DFT results

We ran PBEsol on PdCdGa<sub>4</sub>Bi<sub>4</sub> (space group C222) (at 4.5 GPa) and found that its electronic density of states near the Fermi level (within about 0.2 eV) is 0.442 states/eV per atom.
We ran rev-vdW-DF2 on MoSn<sub>2</sub>S<sub>6</sub> (space group C2/m) (+1% uniaxial strain along [100]) and found that its electronic density of states near the Fermi level (within about 0.2 eV) is 0.456 states/eV per atom, its spin polarisation near the Fermi level is 38.44 %, its maximum local spin moment is 0.498 μB, its total energy per atom referenced to zero strain is 0.774 meV/atom and its stress along the uniaxial loading direction (positive for tension) is 1.225 GPa.
When zinc-blende NbN (space group F-43m) is calculated with r²SCAN+rVV10, the electronic density of states near the Fermi level (within about 0.2 eV) is 0.659 states/eV per atom.
We ran r²SCAN+rVV10 on WZrSeTe3 (space group P3m1) (-2.25% uniaxial strain along [1-100]) and found that its electronic density of states near the Fermi level (within about 0.2 eV) is 0.293 states/eV per atom.
We ran r2SCAN on ordered Sn<sub>1.5</sub>Si<sub>0.5</sub>C (space group P3m1) (+2.4% biaxial strain in the (0001) plane) and found that its electronic density of states near the Fermi level (within about 0.2 eV) is 0.294 states/eV per atom.
When AuPd<sub>3</sub> (space group R-3m) is calculated with PBEsol, the electronic density of states near the Fermi level (within about 0.2 eV) is 1.666 states/eV per atom and the Fermi velocity averaged over the Fermi surface is 2.613 10⁵ m/s.
We ran PBEsol on Nb<sub>2</sub>Se<sub>5</sub> (space group I4/mmm) and found that its electronic density of states near the Fermi level (within about 0.2 eV) is 0.532 states/eV per atom.
When CoSn2 (space group I4/mcm) (-1.5% biaxial strain in the (001) plane) is calculated with revPBE, the electronic density of states near the Fermi level (within about 0.2 eV) is 0.487 states/eV per atom.
We ran PBE on LaCoAgSi<sub>2</sub> (space group I-4m2) and found that its electronic density of states near the Fermi level (within about 0.2 eV) is 0.716 states/eV per atom, its spin polarisation near the Fermi level is -42.59 % and its maximum local spin moment is 1.035 μB.
We ran PW91 on Pt3PdGe2Si2 (space group Pm) (at 8 GPa) and found that its electronic density of states near the Fermi level (within about 0.2 eV) is 0.243 states/eV per atom.
We ran WC on Fe2Pt (space group R32) and found that its electronic density of states near the Fermi level (within about 0.2 eV) is 1.057 states/eV per atom, its spin polarisation near the Fermi level is -51.49 % and its maximum local spin moment is 2.736 μB.
We ran PBEsol on Ca<sub>2</sub>Mg<sub>2</sub>HfScGe<sub>4</sub> (space group Amm2) (-0.8% biaxial strain in the (001) plane) and found that its electronic density of states near the Fermi level (within about 0.2 eV) is 0.368 states/eV per atom, its total energy per atom referenced to zero strain is 1.443 meV/atom and its average of the two in-plane principal stresses (tension taken as positive) is -1.286 GPa.
We ran optB88-vdW on VNF (space group Cmmm) (remark: not the ground state) and found that its electronic density of states near the Fermi level (within about 0.2 eV) is 0.372 states/eV per atom, its spin polarisation near the Fermi level is 55.69 % and its maximum local spin moment is 0.881 μB.
We ran LDA on PdNiGeSi (space group Pmn2<sub>1</sub>) and found that its electronic density of states near the Fermi level (within about 0.2 eV) is 0.263 states/eV per atom.
When a 2D form of SnSeTe is calculated with r2SCAN, the electronic density of states near the Fermi level (within about 0.2 eV) is 0.612 states/eV per atom.
We ran SCAN on Ti<sub>4</sub>Al<sub>2</sub>CN (space group P-3m1) (+1.5% biaxial strain in the (0001) plane) and found that its electronic density of states near the Fermi level (within about 0.2 eV) is 0.418 states/eV per atom.